Relaxed structures from a DFT study of the etch step (*Cl)2(*O)2(*OH)3YCl → the surface without it + YCl3(g) (YCl3 leaving; once the site has reacted with 3 HCl) on bare bixbyite Y2O3(111)

They can include metastable forms, forms that only their symmetry keeps from distorting, and reference structures, such as a clean host or a free molecule. Many lattices were held, and may come from another functional. Learned potentials proposed many of the starting structures, and made any amorphous part.

A slab (2 Cl, 2 H, 72 O and 48 Y atoms), relaxed in r2SCAN+rVV10 with the first 40 atoms held:
124
Lattice="14.9658 0 0 -7.4829 12.9608 0 0 0 22.5" pbc="T T F"
O -0.028 6.558 6
O -1.793 9.699 6
O 1.81 9.658 6
O 3.585 6.307 6.317
O -3.818 6.697 6.316
O 0.222 12.912 6.317
O 9.199 3.11 6.449
O 7.665 6.412 6.45
O 10.955 0.029 6.457
O 5.573 3.434 6.451
O 2.027 3.454 6.459
O 9.457 9.473 6.458
Y -0.003 8.639 6.75
Y 7.278 2.026 6.811
Y 9.565 5.29 6.811
Y 5.596 5.64 6.811
Y -1.866 5.791 6.893
Y 3.394 8.45 6.894
Y -1.538 11.675 6.894
Y 11.103 2.109 7.04
Y 3.754 2.286 7.041
Y 1.62 5.534 7.039
Y 7.582 8.562 7.041
Y -3.504 8.785 7.039
Y 1.873 11.597 7.039
Y 0.318 2.337 7.259
Y -5.621 11.512 7.259
Y 5.294 12.068 7.259
O 1.976 0.774 7.368
O 13.301 1.325 7.368
O 7.161 10.857 7.368
O 5.379 0.816 7.641
O 11.563 4.25 7.64
O 5.496 7.889 7.642
O -0.355 4.382 7.806
O 3.86 10.463 7.806
O -3.515 11.071 7.805
O -1.696 7.598 8.076
O 1.743 7.694 8.076
O -0.058 10.624 8.076
O 7.53 2.319 8.953
O 5.687 5.269 8.973
O 9.198 5.382 8.981
O 11.004 1.897 9.204
O 3.623 2.481 9.214
O 7.813 8.577 9.214
O 1.998 5.127 9.375
O -4.064 8.655 9.359
O 2.043 12.142 9.358
O 5.509 12.147 9.447
O 0.274 2.097 9.463
O -5.805 11.648 9.45
Y 2.142 0.879 9.82
Y 5.581 1.33 9.829
Y 11.015 4.152 9.808
Y 5.851 7.443 9.795
Y 7.175 10.673 9.815
Y 13.125 1.382 9.892
Y 7.468 4.33 10.024
Y -3.716 10.782 10.044
Y 3.714 10.784 10.037
Y 9.066 1.208 10.092
Y -0.003 4.35 10.052
Y 3.942 4.479 10.215
Y 1.829 7.26 10.235
Y 9.38 7.295 10.216
Y -2.143 7.751 10.21
Y 0.285 10.937 10.221
O -0.29 6.543 10.633
O -1.689 9.931 10.607
O 12.948 3.477 10.719
O 1.988 9.47 10.672
O 5.447 9.454 10.686
O -3.442 12.943 10.69
O 7.173 0.119 10.843
O 11.295 6.125 10.808
O 3.993 6.727 10.801
O 5.753 3.241 11.049
O 9.278 3.318 11.07
O 7.401 6.356 11.061
O 1.711 1.07 11.964
O 7.502 11.008 11.967
H 2.331 12.521 12.005
O 13.199 0.862 12.069
O 9.632 0.518 12.18
O 0.345 4.288 12.282
O -3.946 10.522 12.269
O 3.666 11.223 12.275
O 3.42 4.377 12.392
O 9.548 7.834 12.387
O -2.091 7.823 12.529
O 0.3 10.814 12.484
O 1.739 7.282 12.57
Y -0.326 6.417 12.873
Y 5.585 9.934 12.901
Y -1.78 10.023 12.853
Y -1.61 3.145 13.003
Y 11.212 6.385 12.975
Y 3.845 6.53 12.97
Y 2.084 9.537 12.959
Y -3.927 12.803 12.998
Y 9.029 9.94 13.125
Y -0.061 12.956 13.127
Y 0.108 0.066 13.18
Y 1.888 2.89 13.162
Y 9.351 3.122 13.249
Y 5.423 3.342 13.211
Y 7.663 6.638 13.226
Y 11.555 0.206 13.392
O 7.374 2.212 13.505
O 4.016 8.62 13.541
O -2.049 5.199 13.577
O 9.356 5.238 13.618
O 5.778 5.517 13.583
O -1.945 12.111 13.594
O 3.839 1.942 13.718
O 11.322 2.339 13.692
O 7.231 8.724 13.712
O 0.035 2.077 14.039
O -5.69 11.919 14.021
O 5.78 11.887 14.305
Cl -0.053 8.628 14.75
Cl 1.984 12.116 14.978
H 5.892 11.694 15.242

A slab (2 Cl, 2 H, 72 O and 48 Y atoms), relaxed in r2SCAN+rVV10 with the first 40 atoms held:
124
Lattice="14.9658 0 0 -7.4829 12.9608 0 0 0 22.5" pbc="T T F"
O -0.028 6.558 6
O -1.793 9.699 6
O 1.81 9.658 6
O 3.585 6.307 6.317
O -3.818 6.697 6.316
O 0.222 12.912 6.317
O 9.199 3.11 6.449
O 7.665 6.412 6.45
O 10.955 0.029 6.457
O 5.573 3.434 6.451
O 2.027 3.454 6.459
O 9.457 9.473 6.458
Y -0.003 8.639 6.75
Y 7.278 2.026 6.811
Y 9.565 5.29 6.811
Y 5.596 5.64 6.811
Y -1.866 5.791 6.893
Y 3.394 8.45 6.894
Y -1.538 11.675 6.894
Y 11.103 2.109 7.04
Y 3.754 2.286 7.041
Y 1.62 5.534 7.039
Y 7.582 8.562 7.041
Y -3.504 8.785 7.039
Y 1.873 11.597 7.039
Y 0.318 2.337 7.259
Y -5.621 11.512 7.259
Y 5.294 12.068 7.259
O 1.976 0.774 7.368
O 13.301 1.325 7.368
O 7.161 10.857 7.368
O 5.379 0.816 7.641
O 11.563 4.25 7.64
O 5.496 7.889 7.642
O -0.355 4.382 7.806
O 3.86 10.463 7.806
O -3.515 11.071 7.805
O -1.696 7.598 8.076
O 1.743 7.694 8.076
O -0.058 10.624 8.076
O 7.561 2.277 8.978
O 5.669 5.274 8.971
O 9.208 5.4 8.974
O 11.006 1.904 9.225
O 3.629 2.483 9.216
O 7.819 8.568 9.213
O 2 5.138 9.367
O -4.065 8.643 9.351
O -5.81 11.654 9.436
O 2.043 12.142 9.367
O 5.521 12.157 9.448
O 0.269 2.1 9.46
Y 2.143 0.88 9.818
Y 5.606 1.319 9.836
Y 11.01 4.161 9.804
Y 5.845 7.444 9.801
Y 7.175 10.666 9.813
Y 13.107 1.382 9.91
Y 0.003 4.332 10.01
Y 7.468 4.319 9.99
Y -3.75 10.791 10.01
Y 3.732 10.813 10.035
Y 9.113 1.176 10.244
Y 3.942 4.478 10.218
Y 1.832 7.272 10.222
Y 9.379 7.292 10.23
Y -2.15 7.756 10.195
Y 0.297 10.924 10.216
O -0.288 6.54 10.605
O 2.018 9.469 10.641
O -1.724 9.932 10.556
O -2.011 3.497 10.71
O 5.454 9.45 10.661
O -3.441 12.941 10.676
O 11.328 6.138 10.828
O 3.961 6.737 10.826
O 7.188 0.074 10.876
O 5.755 3.242 11.049
O 9.259 3.394 11.052
O 7.4 6.35 11.053
O 1.687 1.047 11.95
O 7.513 11 11.955
O 13.09 0.925 12.109
O 0.349 4.263 12.236
O -3.992 10.535 12.224
O 3.726 11.169 12.262
O 9.549 0.857 12.409
O 3.391 4.38 12.385
O 9.584 7.825 12.399
O 0.232 10.663 12.488
O 1.65 7.351 12.713
O -2.004 7.849 12.661
Y -0.321 6.334 12.788
Y -1.875 10.073 12.753
Y 2.183 9.626 12.895
Y 5.617 9.904 12.909
Y -1.548 3.132 12.965
Y 11.203 6.346 13.002
Y 3.826 6.524 13
Y -3.945 12.811 12.991
Y 1.892 2.86 13.143
Y 9.017 9.936 13.138
Y 0.009 12.922 13.127
Y 0.054 0.043 13.215
Y 9.218 3.045 13.194
Y 5.389 3.336 13.217
Y 7.666 6.608 13.222
Y 11.401 0.117 13.398
O 4.035 8.593 13.535
O 7.263 2.192 13.567
O -2.024 5.178 13.581
O 9.355 5.214 13.597
O 5.753 5.517 13.579
O -1.951 12.115 13.565
O 3.809 1.935 13.718
O 7.261 8.684 13.7
O 11.325 2.54 13.84
O 0.054 2.083 14.014
O -5.698 11.923 14.012
O 5.809 11.78 14.195
H 11.484 2.399 14.799
Cl 1.835 11.625 14.888
H 5.661 11.939 15.141
Cl 11.865 0.714 16.036

A slab (3 Cl, 3 H, 72 O and 48 Y atoms), relaxed in r2SCAN+rVV10 with the first 40 atoms held:
126
Lattice="14.9658 0 0 -7.4829 12.9608 0 0 0 22.5" pbc="T T F"
O -0.028 6.558 6
O -1.793 9.699 6
O 1.81 9.658 6
O 3.585 6.307 6.317
O -3.818 6.697 6.316
O 0.222 12.912 6.317
O 9.199 3.11 6.449
O 7.665 6.412 6.45
O 10.955 0.029 6.457
O 5.573 3.434 6.451
O 2.027 3.454 6.459
O 9.457 9.473 6.458
Y -0.003 8.639 6.75
Y 7.278 2.026 6.811
Y 9.565 5.29 6.811
Y 5.596 5.64 6.811
Y -1.866 5.791 6.893
Y 3.394 8.45 6.894
Y -1.538 11.675 6.894
Y 11.103 2.109 7.04
Y 3.754 2.286 7.041
Y 1.62 5.534 7.039
Y 7.582 8.562 7.041
Y -3.504 8.785 7.039
Y 1.873 11.597 7.039
Y 0.318 2.337 7.259
Y -5.621 11.512 7.259
Y 5.294 12.068 7.259
O 1.976 0.774 7.368
O 13.301 1.325 7.368
O 7.161 10.857 7.368
O 5.379 0.816 7.641
O 11.563 4.25 7.64
O 5.496 7.889 7.642
O -0.355 4.382 7.806
O 3.86 10.463 7.806
O -3.515 11.071 7.805
O -1.696 7.598 8.076
O 1.743 7.694 8.076
O -0.058 10.624 8.076
O 7.591 2.263 8.99
O 5.685 5.278 8.966
O 9.195 5.4 8.968
O 11.013 1.902 9.238
O 3.627 2.478 9.214
O 7.805 8.586 9.219
O 1.991 5.135 9.363
O -4.072 8.667 9.359
O 2.076 12.112 9.373
O 0.248 2.089 9.479
O -5.815 11.653 9.458
O 5.491 12.117 9.453
Y 2.137 0.889 9.832
Y 10.999 4.162 9.81
Y 5.866 7.425 9.805
Y 7.172 10.675 9.843
Y 5.628 1.318 9.854
Y 3.697 10.62 9.872
Y 13.08 1.359 9.987
Y 7.481 4.305 10.008
Y -0.011 4.356 10.022
Y -3.72 10.799 10.039
Y 3.942 4.48 10.196
Y 1.811 7.255 10.245
Y 9.378 7.3 10.217
Y -2.153 7.77 10.211
Y 0.3 10.945 10.238
Y 9.153 1.186 10.3
O -0.299 6.557 10.634
O -1.708 9.953 10.593
O 4.045 -0.001 10.705
O -2.011 3.507 10.705
O 1.991 9.448 10.719
O 5.456 9.431 10.743
O 11.293 6.137 10.807
O 3.978 6.744 10.79
O 7.248 0.108 10.917
O 5.732 3.254 11.025
O 9.258 3.418 11.096
O 7.406 6.355 11.065
O 1.653 1.066 11.968
O 7.474 11.016 12.014
O 13.044 1.016 12.235
Cl 3.673 11.511 12.216
O 0.354 4.316 12.261
O -3.961 10.56 12.275
O 3.395 4.408 12.371
O 9.547 7.852 12.387
O 9.62 1.001 12.51
O -2.108 7.842 12.534
O 0.25 10.748 12.473
O 1.711 7.274 12.622
Y -1.812 10.059 12.848
Y -1.499 3.204 12.94
Y -0.355 6.442 12.876
Y 11.193 6.371 12.974
Y 3.84 6.554 12.954
Y 5.687 9.878 12.999
Y -3.917 12.827 13.021
Y 1.887 2.894 13.149
Y 1.944 9.482 13.094
Y 9.057 9.976 13.148
Y 0.017 0.098 13.23
Y 5.363 3.365 13.197
Y 7.681 6.633 13.235
Y 0.092 12.924 13.205
Y 9.144 3.095 13.302
O 7.196 2.219 13.467
O 3.981 8.679 13.521
O -2.035 5.228 13.609
O 5.761 5.557 13.571
O -1.91 12.143 13.598
O 3.791 1.961 13.728
O 9.34 5.264 13.663
O 7.285 8.726 13.802
Y 11.209 0.478 13.87
O 11.439 2.752 13.95
O -5.725 11.956 14.033
O 0.058 2.116 14.071
O 2.038 11.73 14.414
O 5.652 11.932 14.375
H 11.412 3.209 14.802
Cl -0.107 8.632 14.823
H 5.84 11.722 15.298
H 1.828 11.756 15.356
Cl 9.527 1.523 15.775

A slab (3 Cl, 3 H, 72 O and 48 Y atoms), relaxed in r2SCAN+rVV10 with the first 40 atoms held:
126
Lattice="14.9658 0 0 -7.4829 12.9608 0 0 0 22.5" pbc="T T F"
O -0.028 6.558 6
O -1.793 9.699 6
O 1.81 9.658 6
O 3.585 6.307 6.317
O -3.818 6.697 6.316
O 0.222 12.912 6.317
O 9.199 3.11 6.449
O 7.665 6.412 6.45
O 10.955 0.029 6.457
O 5.573 3.434 6.451
O 2.027 3.454 6.459
O 9.457 9.473 6.458
Y -0.003 8.639 6.75
Y 7.278 2.026 6.811
Y 9.565 5.29 6.811
Y 5.596 5.64 6.811
Y -1.866 5.791 6.893
Y 3.394 8.45 6.894
Y -1.538 11.675 6.894
Y 11.103 2.109 7.04
Y 3.754 2.286 7.041
Y 1.62 5.534 7.039
Y 7.582 8.562 7.041
Y -3.504 8.785 7.039
Y 1.873 11.597 7.039
Y 0.318 2.337 7.259
Y -5.621 11.512 7.259
Y 5.294 12.068 7.259
O 1.976 0.774 7.368
O 13.301 1.325 7.368
O 7.161 10.857 7.368
O 5.379 0.816 7.641
O 11.563 4.25 7.64
O 5.496 7.889 7.642
O -0.355 4.382 7.806
O 3.86 10.463 7.806
O -3.515 11.071 7.805
O -1.696 7.598 8.076
O 1.743 7.694 8.076
O -0.058 10.624 8.076
O 7.567 2.275 8.98
O 5.693 5.297 8.961
O 9.212 5.4 8.981
O 11.017 1.892 9.228
O 3.606 2.479 9.204
O 7.817 8.576 9.22
O 1.976 5.142 9.347
O -4.063 8.65 9.359
O -5.804 11.648 9.437
O 2.063 12.124 9.374
O 0.252 2.088 9.472
O 5.509 12.142 9.453
Y 2.138 0.879 9.823
Y 5.618 1.319 9.848
Y 11.012 4.149 9.816
Y 5.853 7.444 9.803
Y 7.185 10.676 9.819
Y 13.089 1.36 9.981
Y -0.015 4.324 10.007
Y 7.48 4.303 10.01
Y -3.737 10.801 10.012
Y 3.73 10.752 9.957
Y 3.938 4.489 10.16
Y 1.814 7.257 10.205
Y 9.384 7.29 10.233
Y -2.151 7.762 10.204
Y 0.298 10.94 10.23
Y 9.122 1.172 10.263
O -0.297 6.542 10.609
O 2.013 9.454 10.648
O -1.709 9.94 10.573
O -2.011 3.486 10.73
O 5.447 9.473 10.68
O -3.44 12.945 10.682
O 11.33 6.139 10.836
O 3.949 6.749 10.786
O 7.206 0.061 10.875
O 5.697 3.282 10.963
O 9.288 3.363 11.062
O 7.405 6.357 11.059
O 1.676 1.025 11.954
O 7.52 11.017 11.964
H 2.915 12.065 12.059
O 13.081 0.942 12.214
O 0.351 4.28 12.226
O -3.974 10.546 12.232
O 3.596 11.347 12.201
O 3.39 4.4 12.328
O 9.669 0.677 12.378
O 9.583 7.825 12.412
O 0.27 10.695 12.538
O 1.644 7.325 12.747
O -2.007 7.861 12.667
Y -0.337 6.332 12.797
Y -1.855 10.095 12.769
Y 2.131 9.525 12.912
Y 5.665 9.919 12.914
Y -1.511 3.14 12.992
Y 11.198 6.335 13.009
Y 3.838 6.517 12.96
Y -3.931 12.82 13
Y 1.909 2.87 13.102
Y 5.359 3.361 13.139
Y 9.042 9.954 13.135
Y 7.533 0.006 13.209
O 7.184 2.211 13.152
Y 7.667 6.618 13.223
Y 0.053 0.071 13.275
Y 9.177 3.036 13.256
O 4.06 8.611 13.387
O -2.021 5.188 13.606
O 9.333 5.208 13.598
O 5.75 5.537 13.556
O -1.927 12.132 13.582
O 3.814 1.949 13.69
O 7.256 8.712 13.694
Y 11.422 0.29 13.765
O 11.352 2.637 13.821
O 0.122 2.117 14.014
O -5.688 11.922 14.03
O 5.752 11.758 14.211
H 11.452 2.748 14.784
Cl 2.276 11.182 15.014
H 5.75 11.847 15.177
Cl 9.011 1.332 15.391
Cl 12.572 1.025 16.041

A slab (3 Cl, 3 H, 72 O and 48 Y atoms), relaxed in r2SCAN+rVV10 with the first 40 atoms held:
126
Lattice="14.9658 0 0 -7.4829 12.9608 0 0 0 25" pbc="T T F"
O -0.028 6.558 6
O -1.793 9.699 6
O 1.81 9.658 6.001
O 3.585 6.307 6.317
O -3.818 6.697 6.316
O 0.222 12.912 6.317
O 9.199 3.11 6.449
O 7.665 6.412 6.45
O 10.955 0.029 6.457
O 5.573 3.434 6.451
O 2.027 3.454 6.459
O 9.457 9.473 6.458
Y -0.003 8.639 6.75
Y 7.278 2.026 6.811
Y 9.565 5.29 6.811
Y 5.596 5.64 6.811
Y -1.866 5.791 6.893
Y 3.394 8.45 6.894
Y -1.538 11.675 6.894
Y 11.103 2.109 7.04
Y 3.754 2.286 7.041
Y 1.62 5.534 7.039
Y 7.582 8.562 7.041
Y -3.504 8.785 7.039
Y 1.873 11.597 7.039
Y 0.318 2.337 7.259
Y -5.621 11.512 7.259
Y 5.294 12.068 7.259
O 1.976 0.774 7.368
O 13.301 1.325 7.368
O 7.161 10.857 7.368
O 5.379 0.816 7.641
O 11.563 4.25 7.64
O 5.496 7.889 7.642
O -0.355 4.382 7.806
O 3.86 10.463 7.806
O -3.515 11.071 7.805
O -1.696 7.598 8.076
O 1.743 7.694 8.076
O -0.058 10.624 8.076
O 7.568 2.275 8.98
O 5.693 5.297 8.962
O 9.212 5.399 8.981
O 11.016 1.892 9.228
O 3.607 2.479 9.203
O 7.816 8.574 9.219
O 1.975 5.142 9.347
O -4.062 8.65 9.359
O -5.804 11.648 9.438
O 2.062 12.123 9.373
O 0.252 2.088 9.472
O 5.509 12.142 9.452
Y 2.138 0.879 9.822
Y 5.618 1.32 9.847
Y 11.011 4.149 9.815
Y 5.853 7.443 9.803
Y 7.185 10.675 9.818
Y 13.089 1.36 9.98
Y -0.015 4.324 10.008
Y 7.48 4.303 10.011
Y -3.737 10.801 10.013
Y 3.729 10.751 9.957
Y 3.938 4.488 10.16
Y 1.813 7.258 10.205
Y 9.384 7.29 10.233
Y -2.151 7.762 10.204
Y 0.298 10.939 10.231
Y 9.123 1.172 10.262
O -0.297 6.542 10.61
O -1.708 9.939 10.576
O -2.012 3.486 10.729
O 2.011 9.454 10.65
O 5.446 9.473 10.677
O -3.44 12.946 10.682
O 11.331 6.139 10.834
O 3.948 6.748 10.786
O 7.204 0.062 10.875
O 5.698 3.281 10.963
O 9.289 3.363 11.064
O 7.405 6.355 11.059
O 1.676 1.026 11.953
O 7.519 11.016 11.962
H 2.915 12.069 12.055
O 13.08 0.941 12.211
O 0.35 4.278 12.227
O -3.974 10.544 12.232
O 3.594 11.348 12.2
O 3.388 4.398 12.326
O 9.668 0.676 12.377
O 9.583 7.823 12.413
O 0.271 10.698 12.545
O -2.007 7.86 12.668
Y -0.338 6.33 12.798
O 1.643 7.325 12.75
Y -1.856 10.094 12.772
Y 2.131 9.526 12.916
Y 5.665 9.918 12.911
Y -1.513 3.138 12.99
Y 11.198 6.333 13.008
Y 3.836 6.515 12.96
Y -3.933 12.82 12.999
Y 1.906 2.869 13.104
Y 5.357 3.362 13.139
Y 9.04 9.953 13.133
Y 7.528 0.01 13.205
O 7.184 2.215 13.155
Y 7.667 6.615 13.224
Y 0.05 0.07 13.27
Y 9.18 3.033 13.257
O 4.06 8.609 13.378
O -2.022 5.186 13.607
O 9.334 5.205 13.599
O 5.747 5.536 13.557
O -1.929 12.133 13.583
O 3.812 1.949 13.689
O 7.255 8.71 13.689
Y 11.42 0.283 13.768
O 11.353 2.629 13.828
O 0.117 2.114 14.013
O -5.691 11.921 14.026
O 5.755 11.756 14.209
H 11.457 2.739 14.791
Cl 2.313 11.163 15.029
H 5.751 11.845 15.175
Cl 9.008 1.311 15.384
Cl 12.564 1.008 16.049

A slab (3 Cl, 3 H, 72 O and 48 Y atoms), relaxed in r2SCAN+rVV10 with the first 40 atoms held:
126
Lattice="14.9658 0 0 -7.4829 12.9608 0 0 0 25" pbc="T T F"
O -0.028 6.558 6
O -1.793 9.699 6
O 1.81 9.658 6.001
O 3.585 6.307 6.317
O -3.818 6.697 6.316
O 0.222 12.912 6.317
O 9.199 3.11 6.449
O 7.665 6.412 6.45
O 10.955 0.029 6.457
O 5.573 3.434 6.451
O 2.027 3.454 6.459
O 9.457 9.473 6.458
Y -0.003 8.639 6.75
Y 7.278 2.026 6.811
Y 9.565 5.29 6.811
Y 5.596 5.64 6.811
Y -1.866 5.791 6.893
Y 3.394 8.45 6.894
Y -1.538 11.675 6.894
Y 11.103 2.109 7.04
Y 3.754 2.286 7.041
Y 1.62 5.534 7.039
Y 7.582 8.562 7.041
Y -3.504 8.785 7.039
Y 1.873 11.597 7.039
Y 0.318 2.337 7.259
Y -5.621 11.512 7.259
Y 5.294 12.068 7.259
O 1.976 0.774 7.368
O 13.301 1.325 7.368
O 7.161 10.857 7.368
O 5.379 0.816 7.641
O 11.563 4.25 7.64
O 5.496 7.889 7.642
O -0.355 4.382 7.806
O 3.86 10.463 7.806
O -3.515 11.071 7.805
O -1.696 7.598 8.076
O 1.743 7.694 8.076
O -0.058 10.624 8.076
O 7.543 2.284 8.977
O 5.672 5.272 8.978
O 9.204 5.41 8.97
O 11.003 1.9 9.213
O 3.632 2.484 9.223
O 7.812 8.586 9.227
O 0.298 2.112 9.448
O 2.022 5.13 9.374
O -4.059 8.65 9.356
O 2.037 12.12 9.356
O 5.498 12.134 9.442
O -5.826 11.652 9.455
Y 2.141 0.889 9.831
Y 5.603 1.322 9.836
Y 11.015 4.152 9.802
Y 5.867 7.427 9.799
Y 7.162 10.679 9.815
Y 13.129 1.391 9.91
Y 0 4.328 10.029
Y 7.49 4.304 10.006
Y -3.74 10.792 10.014
Y 3.703 10.804 9.982
Y 9.124 1.173 10.248
Y 3.961 4.469 10.235
Y 1.842 7.235 10.215
Y 9.395 7.29 10.232
Y -2.13 7.746 10.21
Y 0.275 10.934 10.205
O -0.281 6.526 10.627
O 1.99 9.462 10.631
O -1.721 9.935 10.582
O -2.013 3.518 10.695
O 5.408 9.44 10.676
O -3.451 12.941 10.687
O 11.333 6.146 10.812
O 7.153 0.054 10.853
O 4.011 6.738 10.86
O 9.274 3.391 11.043
O 5.756 3.24 11.071
O 7.417 6.348 11.056
O 13.438 0.998 11.985
O 1.71 1.056 11.989
O 7.435 11.001 12.014
O -4 10.526 12.228
O 0.369 4.247 12.257
O 3.668 11.123 12.294
O 9.45 0.842 12.352
O 3.408 4.415 12.432
O 9.597 7.813 12.418
O 1.734 7.3 12.546
O 0.239 10.682 12.522
H 3.418 12.015 12.601
O -1.975 7.84 12.652
Y -0.292 6.323 12.843
Y -1.885 10.067 12.785
Y 1.998 9.503 12.863
Y 5.65 9.894 12.869
Y -1.545 3.054 12.964
Y 11.228 6.307 12.989
Y 3.844 6.491 13.008
Y -3.934 12.808 13.009
Y 7.518 0 13.096
Y 9.023 9.923 13.13
Y 0.082 0.117 13.171
Y 1.908 2.882 13.193
Y 9.316 2.917 13.19
Y 5.434 3.33 13.248
Y 7.713 6.56 13.221
O 7.279 2.191 13.62
O -1.99 5.175 13.589
O 9.391 5.171 13.576
O 5.766 5.537 13.583
O 7.226 8.657 13.65
O -1.95 12.11 13.564
O 3.837 1.939 13.716
O 3.981 8.676 13.826
O 11.396 2.828 14.024
O -5.712 11.888 14.018
O 0.098 2.079 14.096
H 11.499 3.573 14.632
O 5.458 10.92 14.93
Cl 2.07 11.656 15.02
Cl 1.281 8.378 15.434
H 6.211 10.813 15.526
Y 3.741 9.691 15.715
Cl 4.847 8.751 17.726

A slab (3 Cl, 3 H, 72 O and 48 Y atoms), relaxed in r2SCAN+rVV10 with the first 40 atoms held:
126
Lattice="14.9658 0 0 -7.4829 12.9608 0 0 0 25" pbc="T T F"
O -0.028 6.558 6
O -1.793 9.699 6
O 1.81 9.658 6.001
O 3.585 6.307 6.317
O -3.818 6.697 6.316
O 0.222 12.912 6.317
O 9.199 3.11 6.449
O 7.665 6.412 6.45
O 10.955 0.029 6.457
O 5.573 3.434 6.451
O 2.027 3.454 6.459
O 9.457 9.473 6.458
Y -0.003 8.639 6.75
Y 7.278 2.026 6.811
Y 9.565 5.29 6.811
Y 5.596 5.64 6.811
Y -1.866 5.791 6.893
Y 3.394 8.45 6.894
Y -1.538 11.675 6.894
Y 11.103 2.109 7.04
Y 3.754 2.286 7.041
Y 1.62 5.534 7.039
Y 7.582 8.562 7.041
Y -3.504 8.785 7.039
Y 1.873 11.597 7.039
Y 0.318 2.337 7.259
Y -5.621 11.512 7.259
Y 5.294 12.068 7.259
O 1.976 0.774 7.368
O 13.301 1.325 7.368
O 7.161 10.857 7.368
O 5.379 0.816 7.641
O 11.563 4.25 7.64
O 5.496 7.889 7.642
O -0.355 4.382 7.806
O 3.86 10.463 7.806
O -3.515 11.071 7.805
O -1.696 7.598 8.076
O 1.743 7.694 8.076
O -0.058 10.624 8.076
O 7.544 2.283 8.977
O 5.673 5.272 8.977
O 9.204 5.411 8.97
O 11.003 1.901 9.213
O 3.632 2.484 9.223
O 7.812 8.587 9.228
O 0.299 2.113 9.448
O 2.022 5.129 9.373
O -4.059 8.65 9.356
O 2.038 12.12 9.357
O 5.498 12.134 9.443
O -5.827 11.652 9.456
Y 2.142 0.89 9.83
Y 5.604 1.321 9.836
Y 11.015 4.153 9.802
Y 5.867 7.427 9.799
Y 7.161 10.68 9.818
Y 13.129 1.392 9.909
Y 0 4.329 10.03
Y 7.491 4.304 10.005
Y -3.741 10.793 10.015
Y 3.704 10.803 9.983
Y 9.125 1.172 10.249
Y 3.962 4.469 10.233
Y 1.842 7.234 10.213
Y 9.395 7.291 10.232
Y -2.131 7.746 10.21
Y 0.275 10.934 10.205
O -0.282 6.526 10.626
O 1.99 9.462 10.629
O -1.722 9.935 10.583
O -2.013 3.519 10.695
O 5.408 9.44 10.681
O -3.451 12.942 10.688
O 11.332 6.146 10.813
O 7.154 0.054 10.853
O 4.013 6.735 10.857
O 9.274 3.39 11.044
O 5.758 3.24 11.071
O 7.417 6.347 11.055
O 13.44 1.001 11.984
O 1.713 1.06 11.989
O 7.43 11.002 12.019
O -4.001 10.527 12.229
O 0.37 4.25 12.258
O 3.667 11.121 12.296
O 9.451 0.84 12.354
O 3.409 4.412 12.43
O 9.597 7.814 12.419
O 1.736 7.298 12.536
O 0.238 10.681 12.521
H 3.413 12.013 12.602
O -1.977 7.841 12.651
Y -0.291 6.326 12.845
Y -1.887 10.067 12.785
Y 1.996 9.501 12.86
Y 5.647 9.893 12.877
Y -1.545 3.057 12.965
Y 11.228 6.306 12.99
Y 3.843 6.488 13.005
Y -3.933 12.81 13.01
Y 9.022 9.924 13.132
Y 0.035 12.959 13.096
Y 0.086 0.122 13.166
Y 1.909 2.884 13.196
Y 9.317 2.916 13.191
Y 5.434 3.328 13.248
Y 7.713 6.558 13.219
O 7.279 2.19 13.619
O -1.988 5.177 13.595
O 9.391 5.17 13.576
O 5.766 5.533 13.585
O -1.95 12.11 13.565
O 3.836 1.94 13.723
O 7.225 8.656 13.65
O 3.976 8.667 13.825
O 11.396 2.823 14.022
O -5.711 11.891 14.016
O 0.098 2.081 14.095
H 11.498 3.56 14.64
O 5.44 10.891 14.953
Cl 2.06 11.625 15.025
Cl 1.265 8.34 15.42
H 6.197 10.795 15.546
Y 3.73 9.654 15.723
Cl 4.833 8.662 17.712
